Calculated properties

a-InGaZnO₄ model prepared by cooling at 3 K/ps, O atom (bonded to 2 In and 2 Ga; to 2 In and 1 Ga without the defect; 3.20 Å from the defect) at an O vacancy (charge 0; the missing O was bonded to 2 In and 2 Zn; nearest metals In at 1.9 Å, In at 1.9 Å, Zn at 2.2 Å, Zn at 2.3 Å and Ga at 3.4 Å) | DFT (r2SCAN) (remark: not checked against measurements; a learned potential made the glass; with the core hole its sign may differ) | initial-state oxygen 1s core-electron binding energy minus its mean value in the film without defects 0.43 eV | ΔEB(O 1s, initial state) with respect to the same site in the defect-free cell 0.41 eV
N on Si's site with added H near the interface of nitrided SiO2 on Si(001), 7.6 Å into the Si from interface 1 | DFT (r2SCAN) (remark: one site in one model; the passivant doesn't stay bonded at the defect; this method missed its lab check) | Si–H separation at charge state 0 1.472 angstrom | harmonic wavenumber of the Si-H stretching vibration for charge state 0 2265 cm⁻¹ | Si-H stretching-mode wavenumber including anharmonicity, charge state 0 2170 cm⁻¹ | harmonic Si-D stretch wavenumber at charge state 0 1630 cm⁻¹ | anharmonic Si-D LVM wavenumber, q = 0 1581 cm⁻¹
Ti-doped orthorhombic Pbcn HfO₂ with 12.5% of cation sites doped, in-plane lattice fixed to the polar phase's (111) plane at +2% biaxial strain, most stable orientation of this phase, one Hf₂₈Ti₄O₆₄ special quasirandom structure | DFT (PBEsol) (remark: not checked against measurements) | pseudocubic lattice parameter, shortest axis 4.952 angstrom | intermediate pseudocubic lattice constant 5.133 angstrom | longest pseudocubic lattice constant 5.509 angstrom
rutile germanium dioxide [P4₂/mnm, No. 136], V_O-Al_Ge complex, charge 0, spin 1/2, about C2v symmetry, nucleus: O with 3 Ge at 1.87 to 1.93 Å, 1.87 Å from the atom with the most spin | DD-PBE0 on HSE06 geometries (remark: this charge is never the stable one) | ¹⁷O Fermi contact term -165 MHz | anisotropic ¹⁷O hyperfine coupling constant b (A∥ = a + 2b) -16.2 MHz | e²qQ/h for ¹⁷O 9.00 MHz | Voronoi atomic spin population ρ 0.109 electrons
bare (001) surface of C54-TiSi₂, C atom (in CH3O; bonded to 3 H and O) of reacted SiMe3(OMe) (split into C3H9Si (on Si and Ti) and CH3O (on Ti)), adsorbate coverage of 0.64 per nm² | r²SCAN ΔSCF on r²SCAN+rVV10 geometries (remark: not checked against measurements; the thin slab distorts; the surface is metastable, as it has a lower form; other products may be lower) | core-level C 1s binding-energy shift (relative to C bonded to 3 H and O in gaseous SiMe3(OMe), after adding the adsorbate-free surface's work function) -1.78 eV | initial-state part of the C 1s shift (relative to C bonded to 3 H and O in gaseous SiMe3(OMe), after adding the adsorbate-free surface's work function) 0.32 eV | final-state (screening) part of the C 1s shift (relative to C bonded to 3 H and O in gaseous SiMe3(OMe), after adding the adsorbate-free surface's work function) -2.10 eV
InGaAs2, recoiling Ga atom, CuAu-ordered zinc blende structure, bonded to 4 As, 144-atom cell at 0 K, kicked along [-0.41 -1 -0.02], 41° from pointing at a bonded neighbour, on a line that passes 1.3 Å from the As atom 4.7 Å ahead | r²SCAN molecular dynamics (remark: not checked against measurements; the atoms were still rearranging at a trajectory's end; from the kinematics of one head-on collision with a free atom) | E_min of H ions to transfer Ed (any surviving defect) 422 eV | E_min of He ions to transfer Ed (any surviving defect) 115 eV | E_min of B ions to transfer Ed (any surviving defect) 51.0 eV | E_min of F ions to transfer Ed (any surviving defect) 35.2 eV | E_min of Ar ions to transfer Ed (any surviving defect) 25.6 eV | E_min of As ions to transfer Ed (any surviving defect) 23.7 eV
ordered Ga₀.₁₂₅Al₀.₈₇₅N [Cm, No. 8], Ir_Ga, chemically ordered alloy | DD-RSH-CAM | minimum Ir–N interatomic distance in charge state +2 1.90 angstrom | distance of the Ir atom from the lattice site, charge +2 0.14 angstrom | minimum Ir–N interatomic distance in charge state +1 1.98 angstrom | distance of the Ir atom from the lattice site, charge +1 0.17 angstrom | minimum Ir–N interatomic distance in charge state 0 2.04 angstrom | distance of the Ir atom from the lattice site, charge 0 0.10 angstrom
C-type yttrium oxide, Zr_Y-Al_Y complex, charge 0, spin 1/2, on the Y site with 6 O at a mean 2.28 Å and the Y site with 6 O at a mean 2.28 Å, about C1 symmetry, nucleus: Zr with 6 O at 2.01 to 2.23 Å, part of the defect, 6.01 Å from the atom with the most spin | PBEsol on HSE06 geometries (remark: hardly checked against measurements for such a metal; the isotropic part is numerically unsure by about 3 MHz; the isotropic part lacks core polarization) | ⁹¹Zr isotropic hyperfine coupling constant -1.02 MHz
bare α-Al₂O₃(11̄02) slab, ordered monolayer of the sulfonic acid C10H5F17O3S (R-SO3H → RSO3* + H*, R = 1H,1H,2H,2H-perfluorodecyl, H* on a surface anion), areal density 2.74 nm⁻², 2-molecule supercell | rev-vdW-DF2 (remark: this kind of calculation missed its lab check) | monolayer thickness d between the uppermost atoms of the uncoated substrate and of the molecules, neglecting H 12.0 angstrom
hexagonal lanthanum oxide [P3̄m1, No. 164], Y_La-Y_La complex, net charge 0 e | DFT (r2SCAN) | Bader effective charge of an individual O atom at a distance of 4.6 Å from the defect center -1.45 e | average net Bader charge of 2 lanthanum atoms at a distance of 4.7 Å from the defect centre 2.09 e | average net Bader charge of 2 lanthanum atoms at a distance of 5.9 Å from the defect centre 2.09 e
an O vacancy near the interface of orthorhombic HfO2(100) on amorphous SiO2, 1.8 Å into the orthorhombic HfO2 from interface 1, at a site bonded to 3 Hf | hybrid DFT (HSE06) (remark: one site in one model; the defect moves or rebonds away from this site) | net spin magnetic moment in charge state +2 0.00 Bohr magnetons | shortest Hf-Hf distance across the vacancy in charge state +2 3.38 angstrom
gas-phase protolysis NbH3Cp2 + CH3OH → NbH3(CH3O)Cp + CpH | ωB97X-D3(BJ) | ΔS‡(298 K, 1 bar) relative to separated reactants on the singlet surface -145.6 J/(mol K) | zero-point energy of the singlet transition state relative to the separated reactants -10.8 kJ mol⁻¹
gaseous SbCl3(NHMe2), name: trichloro(dimethylamine)antimony | G0W0@ωB97X-D3(BJ)//ωB97X-D3(BJ) (remark: not checked against measurements) | binding energy of occupied level 14, counted from the highest, with levels of like energy grouped 22.0 eV | binding energy of occupied level 15, counted from the highest, with levels of like energy grouped 23.8 eV | binding energy of occupied level 16, counted from the highest, with levels of like energy grouped 23.9 eV | binding energy of occupied level 17, counted from the highest, with levels of like energy grouped 24.5 eV | binding energy of occupied level 18, counted from the highest, with levels of like energy grouped 25.3 eV | binding energy of occupied level 19, counted from the highest, with levels of like energy grouped 29.4 eV
diamond cubic Si [Fd-3m], Se on Si's site next to interstitial Ni, net spin 1 μB at charge +1 and 0 μB at charge 0 | DFT (r2SCAN) (remark: such barriers missed their lab check, and real ones can be far lower) | Marcus electron-capture barrier, q = +1 0.52 eV | Marcus barrier for valence-band hole capture by the 0 charge state 1.41 eV
lithium- and zirconium-codoped wurtzite GaN, with 8.33% and 16.7% of cation sites occupied, respectively, σ = 0, Ga₃₆Zr₈Li₄N₄₈ SQS (one configuration), homogeneous P reversal, wurtzite → h-BN-like → inverted wurtzite | DFT (LDA) (remark: the same calculation in r2SCAN+rVV10 missed its lab check; real films switch at far lower fields) | intrinsic coercive field from the maximum slope of the switching path, forward 21.7 MV/cm | intrinsic coercive field from the maximum slope of the switching path, backward 23.9 MV/cm
(100) surface of AgCl, reaction Ag* + Cl* + H(Me2amd)(g) → Ag vacancy + Ag(Me2amd)(g) + HCl(g) (Me2amd = N,N'-dimethylacetamidinate) at a top Ag atom (originally bonded to 4 Cl), surface area of 1.81 nm² per cell | HSE06-D3(BJ)//r²SCAN+rVV10 (remark: r2SCAN+rVV10 missed its lab check on which materials etch; the whole slab distorted, so it may not be the real surface) | overall ΔE per removed atom 4.05 eV